DFT results

r²SCAN+rVV10 gives Cl6CuPdTl2 (space group P21, monoclinic) a heat of formation of -0.9 eV/atom.

optB86b-vdW predicts that ClPaSe2 (space group Cmcm, orthorhombic) has a magnetization M of 0.0 μ_B/atom.